Calculated properties

hexagonal ZnZr6Sn [P-6m2] by PBEsol -> lowest optical phonon frequency at Γ (imaginary shown as negative) 79.68 cm^-1
orthorhombic CuBSSe [I212121] by r2SCAN -> lowest optical phonon frequency at Γ (imaginary shown as negative) 75.46 cm^-1, average κL at room temperature 6.961 W/(m K), mean κ_lat of the monoisotopic crystal at room temperature 7.121 W/(m K)
TaRuNiZn [F-43m] by r2SCAN (remark: without LO-TO splitting) -> highest phonon wavenumber at q = 0 (without LO–TO splitting) 211 cm^-1
trigonal Ca2PI [P-3m1] by PBEsol -> harmonic average of the effective mass of holes over crystal directions 0.812 m_e, VRH shear modulus G 14.45 GPa, Young's modulus E in the Hill approximation 37.95 GPa, C11 69.41 GPa, C12 22.94 GPa